First-principles data

SevenNet-0 (machine-learned potential) run on CaCuF6 (space group R-3) finished: volume per atom = 13.8 Å^3/atom
PET-OMat-S (machine-learned potential) run on Ti2CrCoPt2Al2 (space group P-4m2) finished: volume per atom = 14.1 Å^3/atom